Simulation summary

initially bare Cu2O(111), after adsorbing 7.3 HBr per nm², 1.24 nm² cell by r²SCAN+rVV10 (remark: a rebuilt layer, which a real surface needn't reach; from a provisional projection) => mean ICOHP of the intact back bonds to O before the modification (lifted surface Cu bonded to 3 Br of the added atoms) -3.28 eV, mean ICOHP of the intact back bonds to O after the modification (lifted surface Cu bonded to 3 Br of the added atoms) -1.33 eV
am-InGaZnO₄, O atom (neighbours Zn at 1.93 Å (which has 5 O), In at 2.09 Å (5 O), In at 2.12 Å (4 O), Zn at 2.36 Å (4 O); 4.39 Å from the defect) at an O vacancy holding one H (charge 0; as H on metal; the missing O was bonded to 3 In; nearest metals In at 2.0 Å, In at 2.2 Å, In at 2.3 Å, Zn at 3.1 Å and In at 3.1 Å) by DFT (r2SCAN) (remark: a learned potential made the glass; the structure isn't a minimum in HSE06; it may ionize in a larger cell; this form is never the stable one in HSE06) => net s spin on the atom (in its PAW sphere) 0.006 electrons, net p spin on the atom (in its PAW sphere) 0.050 electrons
ZrO₂:(Sr,W) in the polar Pca2₁ phase, on 6.25% and 6.25% of cation sites respectively, fully relaxed, one Zr₂₈Sr₂W₂O₆₄ special quasirandom structure (SQS), single-domain, x_1 along the long axis and x_3 along P, with P referenced to fluorite by hybrid DFT (HSE06) (remark: not checked against measurements) => elastic constant C11 238 GPa, elastic constant C22 341 GPa, elastic constant C33 353 GPa, elastic constant C23 114 GPa, elastic constant C13 69 GPa, elastic constant C12 86 GPa
amorphous oxide of In and Ga in the atomic ratio 1:2, H atom (neighbours Ga at 1.59 Å (which has 3 O), Ga at 2.03 Å (4 O); nearest O at 2.39 and 2.66 Å) at an O vacancy holding one H (charge +1; as H on metal; the missing O was bonded to 3 Ga; nearest metals Ga at 1.9 Å, Ga at 1.9 Å, Ga at 2.6 Å, In at 3.2 Å and Ga at 3.3 Å) by LAK on r²SCAN geometries (remark: such values missed their lab check, which had only other elements; a learned potential made the glass) => quadrupole coupling C_Q of ²H 0.085 MHz, field-gradient asymmetry η 0.10
hydroxylated m-ZrO₂(1̄11) surface with 4.5 nm⁻² of bridging OH, reaction O-H* + Ti(OiPr)4 → O-Ti(OiPr)3* + iPrOH (first ligand exchange), simulation box cross-sectional area: 1.33 nm2 by r²SCAN+rVV10 => highest occupied level of the slab (after the step, with any gaseous product gone, relative to vacuum) -6.06 eV, lowest unoccupied level of the slab (after the step, with any gaseous product gone, relative to vacuum) -1.93 eV, change in the cell's outward dipole (after the step, with any gaseous product gone, from the surface before the step) 0.35 e Å
Al₂O₃ on InGaZnO₄ (both amorphous), In atom (bonded to 5 O at 2.06 to 2.22 Å; 3.3 Å from the defect's centre; 1.3 Å into the amorphous InGaZnO4 from the interface) at an O vacancy with added S (charge +2; 0.7 Å into the amorphous InGaZnO4 from the interface) in a stack by PBEsol ΔSCF on HSE06 geometries (remark: atoms' shifts narrowly missed their lab check; one small model of the interface; includes a wider rearrangement of the stack; atoms move off their sites) => core-level In 3d binding-energy shift (relative to the mean line inside the amorphous InGaZnO4 without the defect) 0.73 eV, initial-state part of the In 3d shift (relative to the mean line inside the amorphous InGaZnO4 without the defect) 0.68 eV, final-state (screening) part of the In 3d shift (relative to the mean line inside the amorphous InGaZnO4 without the defect) 0.05 eV
ZrSi₂ (zirconium disilicide) (Cmcm), interstitial Mg (Mgᵢ) by PBEsol on r²SCAN geometries (remark: not checked against measurements) => solution energy (against bulk Mg) 3.44 eV
Cu (copper) (Fm3̄m), (111) cleavage through a layer of interstitial H, hydrogen sheet concentration 2.01/nm², equivalent to 1 in every 9 primitive planar cells, neutral supercell, split at an interlayer distance of 2.06 Å by PBEsol on rescaled r²SCAN geometries (remark: not checked against measurements) => change in the rigid work of separation per H atom (from the pure crystal's) -0.57 eV, peak traction (in rigid separation, estimated at r2SCAN's peak opening) 22.9 GPa, relative change in the peak traction (from the pure crystal's, estimated at r2SCAN's peak opening) -3.4 %
the reaction Rh(CH2CHCH2)(CO)2* → Rh(CH2CHCH)(CO)2* + H* on Si-terminated MnP-type RhSi(011) (axes b < a < c) precovered with 3.8 CH2CHCH2 per nm², 1.58 nm² cell by harmonic transition-state theory on optB88-vdW//rev-vdW-DF2 (remark: the same calculation in rev-vdW-DF2 missed its lab check on clean surfaces' barriers; the layer has a lower arrangement that the search missed; the barrier may be far too high, as the path may not begin at the reactant's lowest pose; the barrier may be too low, as DFT didn't follow the whole path; may be too fast, as any rise to the separated fragments isn't counted) => log10 of the forward rate constant in s⁻¹ (200 °C) 1.9, log10 of the forward rate constant in s⁻¹ (300 °C) 4.1, log10 of the forward rate constant in s⁻¹ (400 °C) 5.7
amorphous In-Ga-Zn oxide (In:Ga:Zn = 1:2:1), O atom (neighbours Ga at 1.82 Å (which has 4 O), In at 2.12 Å (6 O), In at 2.19 Å (5 O)), defect-free, quenched sample 8, 1 eV broadening, energy scale calibrated to ZnO's measured peak by r²SCAN with a full core hole (remark: such values missed their lab check; a learned potential made the glass) => onset of the O K-edge absorption (where the cross-section reaches 0.25 Mb) 532.01 eV, centroid of the O K-edge absorption (over 528 to 548 eV) 538.47 eV, peak energy of the O K-edge absorption (1st of 2 peaks) 533.6 eV, peak energy of the O K-edge absorption (2nd of 2 peaks) 536.7 eV
TaB2 (P6/mmm), Rh on B's site by DFT (r2SCAN) => Bader charge of Rh -1.38 e, magnetic moment of Rh 0 μB, relaxation volume 14.2 Å³, shortest Rh-B distance 1.98 Å
the reaction CH3CH2I* → CH2CH2I* + H* on Mo(110) precovered with 3.6 PF3 per nm², 1.12 nm² cell by rev-vdW-DF2 (remark: the saddle is mainly another motion than the bond's breaking; further bonds break past the saddle) => C-H distance in the transition state (breaking bond) 1.12 Å, magnitude of the transition state's imaginary frequency (rigid slab) 107 cm-1, net Bader charge on the adsorbate in the transition state -0.20 e, zero-point correction to the forward barrier -0.08 eV
germanium-I, substitutional Y dopant (Y_{Ge}), at the measured lattice, charge 0, spin 1/2, about C3v symmetry, nucleus: Ge with 3 Ge at 2.41 to 2.61 Å and 1 Y at 2.69 Å, 3.51 Å from the atom with the most spin, mean of 3 alike by DD-PBE0 on HSE06 geometries (remark: this charge is never the stable one; probably depends on the cell's size; sensitive to the k-mesh; the isotropic part lacks core polarization) => isotropic ⁷³Ge hyperfine coupling a -16.9 MHz, axial ⁷³Ge hyperfine coupling b (A∥ = a + 2b) -2.45 MHz
adsorbate-free Al (111) facet, C atom (bonded to 2 F, and to 2 Al of the surface) of intact adsorbed CF2, at a coverage of 0.91/nm² by r²SCAN ΔSCF on r²SCAN+rVV10 geometries (remark: its lab check passed, but had no case like this; at best metastable, as a reacted form is lower) => core-level C 1s binding energy (from the Fermi level, calibrated to one measured line) 286.02 eV
F-covered amorphous SiO₂ (4.1 F atoms/nm²), etch step (*O)SiF3 + Cl(g) → *O• + SiClF3(g) (Cl• breaking the last Si-O back bond, from the Si side; once the site has reacted with 1 HF), starting geometry around one Si atom: Si-F bonds of 1.56, 1.56 and 1.57 Å, Si-O bond of 1.60 Å, in a cell of 1.45 nm² by HSE06-D3(BJ)//r²SCAN+rVV10 (remark: this method missed its lab check on barriers; one patch of a glass that a learned potential made; one site of one small amorphous model; semilocal DFT tends to lower or remove radicals' barriers; the surface is metastable, as it has a lower form; without the halogen atom's spin-orbit coupling) => transition-state energy (relative to the separated reactants) 0.99 eV
TiSi₂O₆ in non-crystalline form, reaction Ti-O + NH3 → Ti-NH2 + H-O of one molecule with one Ti-O bond, at one 1.82 Å bond selected for a low transition-state energy, attacked Ti coordinated by 6 O, leaving O by 1 Si and 1 Ti, Ti–O–Si angle 140° by r²SCAN on r²SCAN+rVV10 geometries (remark: not checked against measurements; a learned potential made the glass; other bonds change too; the search is unsure in glasses with a metal) => energy of the molecule beside the bond before it reacts (relative to the free gas and the empty glass) -0.75 eV
Mn at the (213̄1) twin boundary in hcp Ru, area per solute atom of 0.93 nm² by DFT (r2SCAN) (remark: not checked against measurements; the host has moments that may be an artifact) => free-surface segregation energy from a substitutional site in bulk Ru (negative if bound) (solute left where the cleavage finds it) -1.17 eV
c-indium oxide, Mg-N pair (Mg_{In}–N_{O}), charge +2, spin 1, on the In site with 6 O at a mean 2.19 Å, about C1 symmetry, nucleus: In with 5 O at 2.09 to 2.19 Å and 1 N at 2.55 Å, 2.55 Å from the atom with the most spin by hybrid DFT (HSE06) (remark: the isotropic part lacks core polarization) => principal ¹¹⁵In hyperfine value (smallest in size) -10.1 MHz, principal ¹¹⁵In hyperfine value (middle in size) -27.3 MHz, principal ¹¹⁵In hyperfine value (largest in size) -28.5 MHz
TiN (titanium nitride) (Fm3̄m), interstitial Cd (Cdᵢ) by optB86b-vdW on r²SCAN geometries (remark: not checked against measurements; it pushes an atom of Ti off its site) => solution energy (against bulk Cd) 14.05 eV
amorphous In-Ga-Zn oxide (In:Ga:Zn = 2:1:3), O atom (bonded to 3 In and 1 Zn; 2.85 Å from the defect) at an O vacancy holding one H (charge +1; as H on metal; the missing O was bonded to 2 In and 2 Zn; nearest metals Zn at 1.8 Å, In at 2.0 Å, In at 2.5 Å, Zn at 2.7 Å and In at 3.5 Å) by HSE06 on r²SCAN geometries (remark: such values missed their lab check; a learned potential made the glass) => quadrupole coupling C_Q of ¹⁷O 1.83 MHz
monoclinic hafnium oxide, Sr-vacancy pair (Sr_{Hf}–V_{O}), oxygen site having 3 hafnium neighbours, mean distance 2.08 Å, excess of spin-up over spin-down worth 0 μB at charge +2 and 1 μB at charge +1, charge +2 relaxed to a metastable form by HISS (remark: may be a broken-symmetry spin state; one charge is never the lowest (negative U); such values missed their lab check) => vertical emission energy if radiative (electron capture at charge +2) 4.18 eV
amorphous In-Ga-Zn oxide (In:Ga:Zn = 1:3:2), Zn atom (neighbours O at 2.02, 2.03, 2.03 and 2.17 Å; H at 1.83 Å; nearest metal Zn at 2.96 Å; 1.83 Å from the defect) at interstitial H (charge -1; as H on metal; nearest metals Zn at 1.8 Å, In at 2.0 Å, Zn at 2.6 Å, Ga at 2.8 Å and Ga at 2.9 Å) by HSE06 on r²SCAN geometries (remark: such values missed their lab check; a learned potential made the glass; usually not the lowest form at this charge) => quadrupole coupling C_Q of ⁶⁷Zn -7.8 MHz, field-gradient asymmetry η 0.27
hydroxylated α-Al₂O₃(0001) surface with 15.3 bridging OH groups per nm², W atom (in Cl3W; bonded to 3 Cl, and to 3 O of the surface) of the adsorbed product of the step O-H* + O-WCl4* → (O)2WCl3* + HCl (earlier: WCl5 binds at O-H and loses Cl as HCl), at a coverage of 0.73/nm² by r²SCAN ΔSCF on r²SCAN+rVV10 geometries (remark: not checked against measurements; the product may have lower forms; less sure, as electrons probably drifted into a level that the hole pulls down; about the mean of a spin-split line; less sure for a transition metal in a compound) => core-level W 4f7/2 binding-energy shift (relative to W bonded to 6 F in gaseous WF6) -7.32 eV, final-state (screening) part of the W 4f7/2 shift (relative to W bonded to 6 F in gaseous WF6) -2.18 eV
Mn-for-Si substitution at the B20 CoSi(001)//O-terminated α-quartz SiO₂(0001) coincidence interface, areal solute density 1/1.54 nm⁻², commensurate 8:7 surface cells, θ = 0°, ε(SiO₂) = 2.9%, 1.8% by DFT (PBEsol) (remark: not checked against measurements; an idealized interface, with no sites tried inside the SiO2; the partner has distorted; the host has moments that may be an artifact; the interface was relaxed in a higher electronic state) => segregation energy from a substitutional site in bulk CoSi (negative if bound) (most stable site) -0.60 eV